Simulation summary

reaction Ti(N(CH3)2)2Cl2* + H* → Ti(N(CH3)2)Cl2* + HN(CH3)2* on Si-terminated C49-TiSi2(021) (axes a < c < b) by RPBE//rev-vdW-DF2 -> ΔE‡ from the separately adsorbed reactants 1.92 eV